{"compound": "Mn5S4Se", "space_group": "Cm", "method": "DFT (PBEsol)", "remark": "not the ground state", "volume per atom [A^3/atom]": 21}
{"compound": "Al3N2P", "space_group": "#119", "method": "HSE06 hybrid DFT", "lowest Γ-point phonon frequency excluding acoustic modes (imaginary reported as negative) [cm^-1]": 186.8}
{"compound": "KRb3Tl2I6", "space_group": "C2", "method": "SOGGA", "remark": "doubtful", "electron band mass [m0]": 0.41}
{"compound": "RbLiZrF6", "space_group": "P312", "method": "DFT-LDA", "volume per atom [A^3/atom]": 16}
{"compound": "TiTaC", "space_group": "I41md", "method": "SevenNet-l3i5 (machine-learned potential)", "remark": "without LO-TO splitting", "highest optical phonon frequency at Γ [cm^-1]": 660}
{"compound": "Na4Be4AsP3", "space_group": "#107", "system": "at 9 GPa", "method": "r²SCAN+D4", "remark": "without LO-TO splitting", "highest optical phonon frequency at Γ [cm^-1]": 643}
{"compound": "PbCd4Te2Se3", "space_group": "#8", "method": "DFT-LDA", "electron band mass [m0]": 0.36}
{"compound": "V6IrNi", "space_group": "Pm-3", "method": "DFT (PBEsol)", "bulk modulus B0 [GPa]": 237}
{"compound": "NiB4", "space_group": "R-3m", "method": "r2SCAN meta-GGA", "unit cell dimension a [Å]": 2.903, "lattice parameter c [Å]": 14.95, "ρ [g/cm3]": 4.654, "nearest-neighbor distance averaged over all atoms [Å]": 1.754}
{"compound": "Al5P2As2N", "space_group": "R3m", "method": "HSEsol", "electron band mass [m0]": 0.21}
{"compound": "BaMoO4", "space_group": "#63", "method": "rev-vdW-DF2", "calculated band gap [eV]": 4.0, "observed": "BaMoO4 (scheelite, I41/a): optical gap = 4.47 eV (powder, ball-milled 30 min at 850 rpm, crystallite size 27 nm, UV-Vis absorption)"}
{"compound": "Ag2ZnGeTe2Se2", "space_group": "#1", "method": "DFT (PBEsol)", "ΔHf [eV/atom]": -0.2}
{"compound": "HfSn2", "space_group": "#139", "method": "DFT (PBEsol)", "ΔHf [eV/atom]": -0.2}
{"compound": "Al3BN3P", "space_group": "#156", "method": "PBEsol+D3(BJ)-ATM", "volume per atom [A^3/atom]": 11}
{"compound": "Ca2Ag", "space_group": "I4/mmm", "method": "HSE06 hybrid DFT", "mean density of states in a window of roughly ±0.2 eV centred on EF [states/eV per atom]": 0.731, "average electron speed at the Fermi level [10⁵ m/s]": 5.208}
{"compound": "MgZn4Al2", "space_group": "#12", "method": "DFT-LDA", "remark": "doubtful", "mean density of states in a window of roughly ±0.2 eV centred on EF [states/eV per atom]": 0.315}
{"compound": "NaAlPb2O6", "space_group": "#146", "method": "DFT (PBEsol)", "stiffness matrix element C33 [GPa]": 171.2, "stiffness matrix element C44 [GPa]": 61.39, "Voigt-Reuss-Hill Poisson ratio ν_VRH": 0.273, "longitudinal wave speed cL in a polycrystal [km s⁻¹]": 5.062, "transverse wave speed cT in a polycrystalline solid [km s⁻¹]": 2.828, "ΘD (elastic) [K]": 406.2}
{"compound": "CrB-type ScSi", "system": "-2% [010] uniaxial strain", "method": "GAM", "mean density of states in a window of roughly ±0.2 eV centred on EF [states/eV per atom]": 0.470, "average electron speed at the Fermi level [10⁵ m/s]": 4.920, "total energy per atom referenced to zero strain [meV per atom]": 6.730, "axial stress under uniaxial loading (tensile positive) [GPa]": -6.228}
{"compound": "BaGeAs2O8", "space_group": "#12", "method": "r²SCAN+D3(BJ)-ATM", "lowest Γ-point phonon frequency excluding acoustic modes (imaginary reported as negative) [cm^-1]": 69.80, "average ε∞": 3.128, "directionally averaged long-wavelength refractive index": 1.769}
{"compound": "Cd2HgZn3O6", "space_group": "P3m1", "method": "MACE-MPA-0 (machine-learned potential)", "lowest Γ-point phonon frequency excluding acoustic modes (imaginary reported as negative) [cm^-1]": 15.69}
{"compound": "R-phase BiFeO3", "system": "+2% (10-10) biaxial strain", "method": "r2SCAN meta-GGA", "lowest Γ-point phonon frequency excluding acoustic modes (imaginary reported as negative) [cm^-1]": 70.64}
{"compound": "Mg2CdZnTe4", "space_group": "#111", "method": "DFT (PBEsol)", "lowest Γ-point phonon frequency excluding acoustic modes (imaginary reported as negative) [cm^-1]": 40.09, "average ε∞": 7.067, "directionally averaged long-wavelength refractive index": 2.658, "birefringence Δn (ne − no)": -0.032}
{"compound": "Cu2O", "space_group": "Pn-3m", "system": "+3% biaxial strain in the (110) plane", "method": "vdW-DF3-opt1", "calculated band gap [eV]": 0.5, "observed": "unstrained Cu2O (cuprite, Pn-3m): band gap = 2.1 eV"}
{"compound": "BeHg3S4", "space_group": "#215", "method": "DFT (PBEsol)", "bulk modulus B0 [GPa]": 68}